According to transition-state theory on rev-vdW-DF2//r²SCAN+rVV10, the reaction O-[C6H15Si]* + HfCp(NMe2)3 → O-Hf(C5H5)(NMe2)2* + [C6H15Si]NMe2 (HfCp(NMe2)3 = (cyclopentadienyl)tris(dimethylamido)hafnium) at a full inhibitor layer of butyl(dimethylamino)dimethylsilane (bound by SiMe2(nBu)(NMe2) + H* → SiC6H15* + C2H7N; 2.5 per nm²), less one molecule per cell, on amorphous HfO2 surface with an OH density of 6.7 nm⁻² (supercell area 1.19 nm², p_gas = 10 Pa) (remark: not checked against measurements; from a constrained structure, not a true saddle; one patch of a glass that a learned potential made; the final products' energy is unknown; with estimated vibrations) has a base-10 logarithm of the per-site net rate in s⁻¹ at 150 °C, assuming no competing reactions of -42.0, a base-10 logarithm of the per-site net rate in s⁻¹ at 250 °C, assuming no competing reactions of -35.1 and a base-10 logarithm of the per-site net rate in s⁻¹ at 350 °C, assuming no competing reactions of -30.4.

At the rev-vdW-DF2 level, the band of the bend of OH bonded to Si (mixed with the Si-O stretch of OH bonded to Si; motion of the slab's own bonds; the higher in wavenumber of 2 such; 4 modes per cell) at the reacting site before the step O-H* + SiPh(OMe)3 → O-SiPh(OMe)2* + MeOH on hydroxylated α-cristobalite SiO2(101) (single silanols, 4.9 OH/nm²) (1.6 nm² surface cell) (remark: such values missed their lab check in r2SCAN+rVV10) shows a mean harmonic wavenumber weighted by IR intensity of 954 cm^-1.